We ran r²SCAN on AlMoIrRh [Pmmm] and found that its volume per atom is 14.4 A^3/atom.
We ran PET-OMAD-S (machine-learned potential) on W3Ge4 [I4/mmm] and found that its formation enthalpy is 0.00 eV atom⁻¹.
We ran PET-MAD-S 1.6 (machine-learned potential) on a two-dimensional structure of CdF2 and found that its average two-dimensional elastic modulus E_2D is 38.13 N/m.
We ran QSGW on ZrPbO3 [Amm2] (+3% shear strain between [100] and [010]) and found that its calculated minimum direct energy gap is 4.665 eV.
When Ti3HfC4 [Pmmm] is calculated with r²SCAN, the formation enthalpy is -0.19 eV atom⁻¹.
When Ti2Ta [P63/mmc] is calculated with MACE-MPA-0 (machine-learned potential) (remark: doubtful: it relaxed to a cell whose proportions differ from the given one's by over 8%), the volume per atom is 17.2 A^3/atom.
When CsIBr6 [P-1] (started as P1) is calculated with r²SCAN, the volume per atom is 40.2 A^3/atom.
When NbCs2Br2I4 [I4/mmm] is calculated with PBEsol (remark: without LO-TO splitting), the highest phonon wavenumber at q = 0 (without LO–TO splitting) is 232 1/cm.
We ran r²SCAN on AgCrTa2 [P4/mmm] and found that its formation enthalpy is 0.28 eV atom⁻¹.
We ran HSE06 on Na3NO3Se [R3c] and found that its calculated minimum direct energy gap is 4.054 eV.
When TaMg2N3 [C2/c] is calculated with mBEEF, the CBM effective mass is 0.64 mₑ.
We ran r²SCAN on Al5Ni3PtIr [P4mm] (-1.2% biaxial strain in the (001) plane) and found that its N(E) within ~0.2 eV of E_F is 0.327 states/eV per atom, its strain energy E_s is 2.059 meV per atom and its ⟨σ_∥⟩ (tension positive) is -1.867 GPa.
When Cu6Ni [R-3m] is calculated with r²SCAN, the N(E) within ~0.2 eV of E_F is 0.360 states/eV per atom.
We ran r²SCAN on Au3Pd3Mn2 [Pmmm] and found that its formation enthalpy is -0.41 eV atom⁻¹.
When LaAuCdAs2 [P3m1] is calculated with r²SCAN, the calculated bandgap energy is 0.00 eV.
We ran HSE06+D3(BJ) on C10Br8N2 [P21/c] and found that its calculated bandgap energy is 3.39 eV.
We ran rMS-RPBEl on MnAl12 [Im-3] (-0.75% biaxial strain in the (001) plane) and found that its calculated bandgap energy is 0.00 eV.
When SnHgPb2TeSe3 [Pm] (at 1.5 GPa) is calculated with r²SCAN, the cell parameter a is 7.577 angstrom, the lattice parameter b is 4.249 angstrom, the unit-cell parameter c is 7.547 angstrom, the calculated density is 8.081 g/cm3, the mean nearest-neighbour distance is 2.903 angstrom and the minimum distance from Te to its nearest neighbors is 2.959 angstrom.
When beta-Li3TaO4 [C2/c] (-1% uniaxial strain along [001]) is calculated with PBEsol, the CBM effective mass is 1.46 mₑ.
We ran PBEsol on Ti3SiB [Cmcm] (at 2 GPa) (remark: doubtful: it relaxed to a cell whose proportions differ from the given one's by over 8%) and found that its volume per atom is 13.6 A^3/atom.
When MgCd5S5Se [P3m1] is calculated with LDA, the formation enthalpy is -0.81 eV atom⁻¹.
When Zn3Mn2Hf [P4/mmm] is calculated with PBEsol+DMFT (remark: not the ground state), the max. long-lived d moment (PM state) is 3.315 Bohr magnetons and the instantaneous d-shell moment (maximum over sites) is 3.481 Bohr magnetons.
When C2Cl4N3Sb [Cmcm] is calculated with r²SCAN, the CBM effective mass is 0.83 mₑ.
We ran PET-MAD-S 1.6 (machine-learned potential) on WTi2Zr [P4/mmm] and found that its formation enthalpy is 0.03 eV atom⁻¹.